NH2/NH-terminated β-Si3N4(0001) (6.0 NH2/nm², 6.0 NH/nm²), etch step (*N)2(*NH)GeF + HCl(g) → (*N)2GeClF···*NH2 (HCl adding across the Ge-N back bond (to *NH); Ge in place of the reacting Si atom), 1.50 nm² surface cell by RPBE//r2SCAN+rVV10 (remark: not checked against measurements; a proton is already shared or passed in the adsorbed state) → adsorption energy before reaction (negative if bound) -0.49 eV
clean (010) facet of β-Ga2O3, ligand transfer O* + COF2 → O-COF* + F*, which hands F to a top Ga atom (originally bonded to 3 O), 1.37 nm² surface cell by ωB97M-V//r2SCAN+rVV10 (remark: not checked against measurements; the surface is metastable, as it has a lower form) → adsorption energy before reaction (negative if bound) -0.85 eV, reaction energy (from the separated reactants to the product) -3.65 eV
clean InAs(110), reaction SbH3(g) → SbH2* + H* (dissociative adsorption; SbH2 goes to the In atom and H to the As atom) at two bonded surface atoms (bare In and bare As), 1.57 nm² cell by ωB97M-V//r2SCAN+rVV10 (remark: not checked against measurements) → adsorption energy before reaction (negative if bound) -0.65 eV, reaction energy (from the separated reactants to the product) -0.62 eV, reaction energy (from the separated reactants to the product, at the best site found) -0.99 eV
Si(110), with one H on each top Si atom, etch step (*Si)(*SiH)2Si(NH2) + H2O(g) → (*Si)(*SiH)Si(NH2)(OH) + *SiH2 (H2O breaking the Si-Si chain bond), 1.25 nm² cell by rev-vdW-DF2//r2SCAN+rVV10 (remark: not checked against measurements) → adsorption energy before reaction (negative if bound) -0.29 eV, reaction energy (from the separated reactants to the product) 0.40 eV, reaction energy (from the separated reactants to the product, at the best site found) 0.36 eV
GaN(10-10), with one NH2 on each top Ga and one H on each top N, reaction N-GaMe2* + N2H4 → N-GaMe(NHNH2)* + CH4 (co-reactant's ligand exchange; following N-H* + GaMe3 → N-GaMe2* + CH4; the grafted Ga is bonded to one N and one NH2 of the surface), 0.99 nm² cell by HSE06-D3(BJ)//r2SCAN+rVV10 (remark: not checked against measurements) → adsorption energy before reaction (negative if bound) -0.63 eV, reaction energy (from the separated reactants to the separated products) -0.73 eV, reaction energy (from the separated reactants to the adsorbed products, before desorption) -0.93 eV, desorption energy of the gaseous product 0.20 eV
Ge(110):H (1 H per top Ge), etch step (*Ge)(*GeH)2Ge(OH) + HF(g) → (*GeH)2GeF(OH) + *GeH (HF breaking the Ge-Ge back bond), 1.36 nm² surface cell by RPBE//r2SCAN+rVV10 (remark: not checked against measurements) → adsorption energy before reaction (negative if bound) -0.30 eV, reaction energy (from the separated reactants to the product) 0.12 eV
bare monoclinic ZrO2(-111), reaction Sn(NMe2)4 → Sn(NMe2)3* + NMe2* (dissociative adsorption), 1.33 nm² supercell by HSE06-D3(BJ)//r2SCAN+rVV10 (remark: not checked against measurements) → adsorption energy before reaction (negative if bound) -3.42 eV, reaction energy (from the separated reactants to the product) -3.13 eV, reaction energy (from the separated reactants to the product, at the best site found) -3.71 eV
α-cristobalite SiO2(101) with 4.9 single silanols per nm², reaction O-ZnCl* + H2O → O-Zn(OH)* + HCl (co-reactant's ligand exchange; following O-H* + ZnCl2 → O-ZnCl* + HCl; the grafted Zn is bonded to one O and one OH of the surface), 1.63 nm² cell by rev-vdW-DF2//r2SCAN+rVV10 (remark: not checked against measurements) → adsorption energy before reaction (negative if bound) -0.92 eV, reaction energy (from the separated reactants to the separated products) 0.76 eV, reaction energy (from the separated reactants to the separated products, at the best site found) 0.64 eV, reaction energy (from the separated reactants to the adsorbed products, before desorption) 0.33 eV, desorption energy of the gaseous product 0.43 eV
clean GaAs(110) surface, reaction Ga(C2H5)3(g) → Ga(C2H5)2* + C2H5* (dissociative adsorption; Ga(C2H5)2 goes to the As atom and C2H5 to the Ga atom) at two bonded surface atoms (bare Ga and bare As), 1.35 nm² surface cell by rev-vdW-DF2//r2SCAN+rVV10 (remark: not checked against measurements) → adsorption energy before reaction (negative if bound) -1.07 eV, reaction energy (from the separated reactants to the product) -1.35 eV
4H-SiC(0001), with one OH on each top Si atom, reaction O-H* + InMe3 → O-InMe2* + CH4 (first ligand exchange), 0.98 nm² supercell by r2SCAN+rVV10 (remark: not checked against measurements; on the hexagonally stacked one of this polytype's two terraces) → adsorption energy before reaction (negative if bound) -0.70 eV, reaction energy (from the separated reactants to the separated products) -1.72 eV, reaction energy (from the separated reactants to the adsorbed products, before desorption) -1.92 eV, desorption energy of the gaseous product 0.21 eV
ZrF4(100) in the β phase, ligand transfer F* + CH3OH → OCH3* + HF, which hands OCH3 to a top Zr atom (originally bonded to 6 F), 1.54 nm² surface cell by ωB97M-V//r2SCAN+rVV10 (remark: not checked against measurements) → adsorption energy before reaction (negative if bound) -1.55 eV, reaction energy (from the separated reactants to the separated products) -0.06 eV, reaction energy (from the separated reactants to the adsorbed products, before desorption) -0.40 eV, desorption energy of the gaseous product 0.33 eV
fluorinated (0001)-oriented alpha-phase Al2O3, fluorine areal density 10.2×10¹⁴ cm⁻², ligand transfer F* + Si(CH3)3(NMe2) → NMe2* + SiF(CH3)3, which hands NMe2 to a top Al atom (originally bonded to 2 O and 2 F), 1.37 nm² surface cell by HSE06-D3(BJ)//r2SCAN+rVV10 (remark: not checked against measurements; the starting site has a lower form) → adsorption energy before reaction (negative if bound) -1.58 eV, reaction energy (from the separated reactants to the separated products) -0.35 eV, reaction energy (from the separated reactants to the adsorbed products, before desorption) -0.61 eV, desorption energy of the gaseous product 0.26 eV
Si0.5Ge0.5(100)-(2×1):H (one H per dimer atom), etch step (*Si)GeH3 + H(g) → *Si• + GeH4(g) (H• breaking the last Ge-Si back bond, from the Ge side; once the site has reacted with 2 H2), pre-reaction Ge–H 1.53/1.53/1.54 Å, Ge–Si 2.40 Å at the reacting Ge, 2.40 Å bond cleaved, 1.22 nm² in-plane cell by HSE06-D3(BJ)//r2SCAN+rVV10 with a CCSD(T) cluster correction (remark: not checked against measurements; one random arrangement of the alloy) → adsorption energy before reaction (negative if bound) 0.01 eV
monoclinic HfO2(-111) hydroxylated to 2.3 terminal OH/nm² and 2.3 bridging OH/nm², reaction O-SiH3* + H2O → O-SiH2(OH)* + H2 (co-reactant's ligand exchange; following O-H* + SiH3(NiPr2) → O-SiH3* + HNiPr2; the grafted Si is bonded to two O of the surface), 1.31 nm² supercell by HSE06-D3(BJ)//r2SCAN+rVV10 (remark: not checked against measurements) → adsorption energy before reaction (negative if bound) -1.32 eV, reaction energy (from the separated reactants to the separated products) -1.52 eV
clean MgO(100), reaction NH3 → NH2* + H* (dissociative adsorption), 1.41 nm² surface cell by RPBE//r2SCAN+rVV10 (remark: not checked against measurements) → adsorption energy before reaction (negative if bound) -0.24 eV
clean AlN(10-10) surface, reaction B(C2H5)3(g) → B(C2H5)2* + C2H5* (dissociative adsorption; B(C2H5)2 goes to the N atom and C2H5 to the Al atom) at two bonded surface atoms (bare Al and bare N), 1.23 nm² supercell by r2SCAN+rVV10 (remark: not checked against measurements) → adsorption energy before reaction (negative if bound) -2.10 eV, reaction energy (from the separated reactants to the product) -2.47 eV
α-AlF3(11-20), ligand transfer F* + Hacac → acac* + HF, which hands acac to a top Al atom (originally bonded to 5 F), 1.39 nm² cell by rev-vdW-DF2//r2SCAN+rVV10 (remark: not checked against measurements) → adsorption energy before reaction (negative if bound) -2.12 eV, reaction energy (from the separated reactants to the adsorbed products, before desorption) -2.15 eV, reaction energy (from the separated reactants to the separated products, in the surface's lowest form found) -1.31 eV
InP (110) surface, otherwise clean, reaction AsH2C(CH3)3(g) + Cl* → AsHC(CH3)3* + HCl(g) (exchange with a surface group; the molecule's H atom bonds to the surface group's Cl atom, and the rest of the molecule stays on the surface) at a surface In atom, neighbouring P atom carrying H, lateral cell area 1.47 nm² by HSE06-D3(BJ)//r2SCAN+rVV10 (remark: not checked against measurements) → adsorption energy before reaction (negative if bound) -1.25 eV, reaction energy (from the separated reactants to the separated products) 0.53 eV
fluorinated (110) face of rutile-phase SnO2 carrying 9.3 fluorine atoms per square nanometer, ligand transfer F* + Hacac → acac* + HF, which hands acac to a top Sn atom (originally bonded to 5 O and 1 F), 1.29 nm² surface cell by r2SCAN+rVV10 (remark: not checked against measurements; its electronic state is in doubt; sensitive to the slab's thickness) → adsorption energy before reaction (negative if bound) -0.83 eV
clean GaP(110), etch step *PH + HF(g) → F (on 1 Ga) + *PH-H (HF splitting its H-F bond; once the site has reacted with 1 HF), 1.25 nm² surface cell by ωB97M-V//r2SCAN+rVV10 (remark: not checked against measurements) → adsorption energy before reaction (negative if bound) -1.00 eV, reaction energy (from the separated reactants to the product) 0.03 eV
pristine (10-10) facet of hexagonal wurtzite ZnO, etch step *ZnF + HF(g) → *ZnF-F + H (on 1 O), where F is shared with Zn (HF splitting its H-F bond; once the site has reacted with 1 HF), 1.34 nm² surface cell by RPBE//r2SCAN+rVV10 (remark: not checked against measurements) → adsorption energy before reaction (negative if bound) -0.68 eV, reaction energy (from the separated reactants to the product) -0.66 eV, energy of the same dissociation (from the separated reactants to its lowest product found, which may be bonded otherwise than in the equation) -0.79 eV
hydroxylated (001) surface of anatase TiO2 with 4.7 terminal OH per nm², etch step *Ti + *OH + HCl(g) → *Ti-Cl + H2O(g) (HCl turning OH into H2O), 1.28 nm² surface cell by ωB97M-V//r2SCAN+rVV10 (remark: not checked against measurements) → adsorption energy before reaction (negative if bound) -0.38 eV, reaction energy (from the separated reactants to the separated products) 1.16 eV, reaction energy (from the separated reactants to the adsorbed products, before desorption) -0.47 eV
otherwise H-passivated Ge(001)-2×1 surface, reaction SiHCl3(g) → SiHCl2* + Cl* (dissociative adsorption; SiHCl2 goes to the Ge atom and Cl to the Ga atom) at the two atoms of one dimer (bare Ge and bare Ga), 2.56 nm² surface cell by RPBE//r2SCAN+rVV10 (remark: not checked against measurements) → adsorption energy before reaction (negative if bound) 0.37 eV, reaction energy (from the separated reactants to the product) -0.53 eV
Cu(111) surface, no adsorbates or surface termination groups, reaction Ta(NMe2)5 → Ta(NMe2)4* + NMe2* (dissociative adsorption), 0.88 nm² surface cell by RPBE//r2SCAN+rVV10 (remark: not checked against measurements) → adsorption energy before reaction (negative if bound) 0.78 eV, reaction energy (from the separated reactants to the product) 2.28 eV